Simulation summary

r²SCAN predicts that Ta3WAs4 (C2) has an average distance from the W site to its 6 nearest neighbors of 2.593 Å.